Calculated properties

GGA-PBEsol run on Sr₂SbI (R3̄m) finished: E_f = -1.4 eV/atom
GGA-PBEsol run on BaAgZn₂ (R3m) finished: elastic constant C13 = 20.90 GPa, elastic constant C33 = 62.52 GPa, elastic constant C44 = 6.69 GPa, direction-averaged Drude plasma frequency = 5.003 eV, in-plane Drude plasma frequency = 5.726 eV, Drude plasma energy ħω_p along the c axis = 3.084 eV
vdW-DF-cx run on SrAg2GaGe (I4mm) finished: volume per atom = 21 Å^3/atom
HLE16 run on Rb₂KI₃ (P3̄m1) finished: average electron effective mass = 0.45 m_0
HSE06 run on Ba₂MnO₃ (Immm), in the Sr₂MnO₃ lattice finished: theoretical band-gap energy = 0.0 eV
GGA-PBEsol run on MgCdCuInSe₄ (Cm) finished: E_f = -0.6 eV/atom
GGA-PBEsol run on Ga₃AlBN₅ (R3m) finished: E_f = -0.7 eV/atom
HSE06 run on CsNaTe (P4/nmm) finished: lattice parameter along the a axis = 5.326 angstrom, c-axis length = 8.610 angstrom, D_calc = 3.854 g/cm³, avg. NN distance r_NN = 3.427 angstrom, mean Te–neighbor distance (4 nearest neighbors) = 3.172 angstrom
HISS run on HfNbPd (P4/nmm) finished: theoretical band-gap energy = 0.0 eV
AM05 run on NbRuNiAl (P4mm) finished: N(E) within ~0.2 eV of E_F = 0.869 states/eV per atom, avg. Fermi velocity v_F = 3.300 10⁵ m/s
RPA@r2SCAN run on Sc2PSe (P4/mmm) finished: E_f = -1.7 eV/atom
GGA-PBEsol run on Cd2Zn3SSe4 (R3m) finished: lowest Γ-point phonon frequency excluding acoustic modes (imaginary reported as negative) = 28.30 cm^-1
rev-vdW-DF2 run on AgAuBr2Cl2 (P-1) finished: theoretical direct gap E_g,dir = 0.398 eV
MACE-MPA-0 (machine-learned potential) run on TiHf₂NbC₄ (Pmm2) finished: E_f = -0.9 eV/atom
GGA-PBEsol run on Rb2NaInF6 (I4/m), +2.4% biaxial strain in the (110) plane (remark: doubtful: the cell may not be fully relaxed) finished: lowest Γ-point phonon frequency excluding acoustic modes (imaginary reported as negative) = 15.38 cm^-1
r²SCAN run on LiAgIn₂S₄ (I4̄), in the LiAgGa₂S₄ lattice finished: static dielectric constant κ = 8